Computed values

Compound, Space group, System, Theory, Remark, log₁₀ D (D in m²/s) at 100 °C, log₁₀ D (D in m²/s) at 400 °C, log₁₀ D (D in m²/s) at 800 °C, Arrhenius activation energy Ea of diffusion at 400 °C [eV], log10 of the diffusion pre-exponential factor D0 (m²/s) at 400 °C
trigonal Ta₂C (tantalum hemicarbide), "P3̄m1, no. 164", "interstitial F diffusion, along the fastest diffusion direction, in the (001) plane", r²SCAN+rVV10 + harmonic transition-state theory on rescaled r²SCAN geometries and vibrations, "not checked against measurements; one saddle of the network is mostly a move of host atoms, with an assumed prefactor", -30.6, -19.7, -14.7, 1.81, -6.2
VSi2, P6222, "N migration by the interstitial mechanism, in the slowest direction, along [001]", r²SCAN+rVV10 + harmonic transition-state theory on rescaled r²SCAN geometries and vibrations, not checked against measurements, -19.6, -13.5, -10.6, 1.02, -5.9
hexagonal HfB₂ (hafnium diboride), "P6/mmm, no. 191", "interstitial F diffusion, along [001], the slowest diffusion direction", PBEsol + harmonic transition-state theory on rescaled r²SCAN geometries and vibrations, "not checked against measurements; most of the impurity would be trapped at vacancies, so a measured diffusivity would be lower", -31.7, -19.9, -14.5, 1.95, -5.3
MoSi2, I4/mmm, "P migration by the interstitial mechanism, on the way P takes a site of Si and pushes that atom out, in the slowest direction, within the (001) plane", RPBE + harmonic transition-state theory on rescaled r²SCAN geometries and vibrations, "not checked against measurements; most of the impurity would be trapped at vacancies, so a measured diffusivity would be lower", -25.3, -17.0, -13.1, 1.38, -6.7
V2AlC, P63/mmc, "N migration by the interstitial mechanism, in the slowest direction, along [001]", r²SCAN+rVV10 + harmonic transition-state theory on rescaled r²SCAN geometries and vibrations, "not checked against measurements; one saddle of the network is mostly a move of host atoms, with an assumed prefactor; most of the impurity would be trapped at vacancies, so a measured diffusivity would be lower", -58.5, -34.8, -23.8, 3.94, -5.3
tetragonal Ti₂CN, "I4₁/amd, no. 141", "interstitial Cl diffusion, kick-out configuration with Cl in place of C at the energy minimum, transport along the fastest axis [001]", RPBE + harmonic transition-state theory on rescaled r²SCAN geometries and vibrations, "not checked against measurements; the lowest interstitial has a host atom off its site, which may take a high barrier to reach; in the undisturbed crystal it would dissolve less, bind to vacancies much more strongly and perhaps move faster; the small cell strains the interstitial, raising its energy; the small cell strains the saddle, raising its energy; a lower path may have been missed; most of the impurity would be trapped at vacancies, so a measured diffusivity would be lower; reaching this path from the most stable site may cost more", -63.3, -38.3, -26.8, 4.15, -7.3
hexagonal TaN (tantalum nitride), "P6̄2m, no. 189", "interstitial O diffusion, migrating oxygen ejects and replaces a lattice nitrogen atom, in the [001] direction, where transport is slowest", r²SCAN + harmonic transition-state theory, not checked against measurements; a lower path may have been missed, -72.4, -42.5, -28.6, 4.98, -5.2